rMS-RPBEl predicts that the (11-20) face of trigonal KLi2LuSb2 in No. 164 (11.5 Å film) has a valence band maximum below the vacuum level of 3.46 eV.
r2SCAN+rVV10 gives the (001) face of monoclinic MgSnGe2O6 in No. 15 (10.7 Å film) a valence band maximum below the vacuum level of 6.23 eV.